DFT results

[PBE0@PBE] corundum-type In2O3 (space group R-3c, #167), -3% uniaxial strain parallel to [0001]: calculated band gap = 3.42 eV [expt.: unstrained In2O3 (corundum (α), R-3c): optical gap = 3.7 eV]
[HSE06@PBE] Zn6S3SeTe2 (space group P3m1), -0.8% biaxial strain in the (0001) plane: calculated direct gap E_g,dir = 1.189 eV
[GGA-PBE] galena (PbS): lattice parameter a = 6.007 Å, calculated density = 7.330 g/cc, mean nearest-neighbour distance = 3.004 Å, shortest S–X distance (X in the first shell) = 3.004 Å, distance from sulfur to the furthest atom in its first coordination sphere = 3.004 Å [expt.: a = 5.93 Å (rock salt, 298 K), density = 7.6 g/cm³ (cubic, 298 K)]
[PET-OMAD-S (machine-learned potential)] ZrMoN2 (space group R-3m): B_0 = 282 GPa